{"formula": "TiZrS2Se2", "sg": "P2/m", "xc": "rVV10", "atomic volume [Å³ per atom]": 22.8}
{"formula": "ordered GaTe0.25S0.75", "sg": "Cm", "case": "selenium dopant on a sulfur site (Se(S)) (site 1 of 3), 1 in 12", "xc": "rVV10", "calculated largest energy gap near the Fermi level [eV]": 0.583, "calculated energy gap between occupied and unoccupied states [eV]": 0.583}
{"formula": "BaSn2Te3", "sg": "C2/c", "case": "(100) surface, 14.0 Å film", "xc": "TM", "E_vac − E_VBM [eV]": 5.33}
{"formula": "Hf4C2AsSe", "sg": "P-6m2", "case": "(11-20) surface, 6.8 Å film", "xc": "DFT (r2SCAN)", "average nearest-neighbor distance [angstrom]": 2.319, "distance between the top and bottom atomic planes of the slab [angstrom]": 5.902, "minimum atomic pair distance r_min [angstrom]": 2.168}
{"formula": "Zn3Mg2S3Te2", "sg": "R3m", "xc": "DFT-PBEsol", "atomic volume [Å³ per atom]": 24.0}
{"formula": "In5Te2SeS2", "sg": "R-3m", "xc": "hybrid DFT (HSE06)", "remark": "doubtful: it includes the strain energy of another functional's geometry", "E_f [eV atom⁻¹]": -0.38}
{"formula": "Zr2CuP", "sg": "Amm2", "case": "Pd substituting for Cu, 1 in 7", "xc": "DFT-PBEsol", "remark": "doubtful: it relaxed to a cell whose proportions differ from the given one's by over 8%", "DOS near E_F (about ±0.4 eV) [states/eV per atom]": 0.654}
{"formula": "CaHgBr2", "sg": "R-3m", "xc": "optB88-vdW", "remark": "doubtful: it includes the strain energy of another functional's geometry", "E_f [eV atom⁻¹]": -1.72}
{"formula": "RhIrGe4", "sg": "Fddd", "case": "indium dopant on a germanium site (In(Ge)), 1 in 16", "xc": "hybrid DFT (HSE06)", "DOS near E_F (about ±0.4 eV) [states/eV per atom]": 0.337}
{"formula": "GaNi4Pt4", "sg": "I4/mmm", "xc": "GAM", "DOS near E_F (about ±0.2 eV) [states/eV per atom]": 1.126, "near-E_F spin polarization [%]": -55.14, "highest spin magnetic moment among all atomic sites [μB]": 0.616}
{"formula": "Al2AuCuSe4", "sg": "I-4", "xc": "CAM-B3LYP", "calculated band gap [eV]": 4.42}
{"formula": "CdTa5S12", "sg": "P3", "case": "far pair", "xc": "r²SCAN-L", "DOS near E_F (about ±0.4 eV) [states/eV per atom]": 0.349}
{"formula": "V2Sr2O7", "sg": "C2/m", "case": "(110) surface, 11.8 Å film", "xc": "DFT-PBEsol", "E_vac − E_VBM [eV]": 6.16}
{"formula": "InAl2P2Sb", "sg": "P3m1", "case": "(11-20) surface, 8.1 Å film", "xc": "r²SCAN+SOC", "calculated smallest direct gap [eV]": 1.336}
{"formula": "Li3SbNi2O6", "sg": "C2/m", "case": "(010) surface, 4.5 Å film", "xc": "LDA+U", "remark": "doubtful: it includes the strain energy of another functional's geometry", "surface energy per unit area [J/m2]": 1.78}
{"formula": "Zn5Ag4", "sg": "I4/mmm", "case": "indium dopant on a zinc site (In(Zn)) (next to 4 Ag and 8 Zn), 1 in 15", "xc": "DFT (r2SCAN)", "unit-cell edge length a [angstrom]": 8.566, "lattice parameter c [angstrom]": 3.872, "average distance from the impurity site to the 12 nearest atoms [angstrom]": 2.837, "relative change in volume per atom [%]": 2.264}